Computed values

With HSE06, we obtain for S on O's site next to interstitial Cu in alpha-quartz SiO2 (space group P3221) (charge 0, spin 1/2, about C1 symmetry, nucleus: Cu with 2 O at 2.15 to 2.22 Å, 1 S at 2.22 Å and 1 Si at 2.26 Å, part of the defect and with the most spin) (remark: transition-metal guests' couplings missed their lab check; this charge is never the stable one; the orbital term is left out, and may be large) a ⁶³Cu anisotropic hyperfine constant b (A∥ = a + 2b) of 70.1 MHz.